{"formula": "Cu2CdSnS3Se", "sg": "Cm", "xc": "HSE", "calculated electronic gap between occupied and empty levels [eV]": 1.080}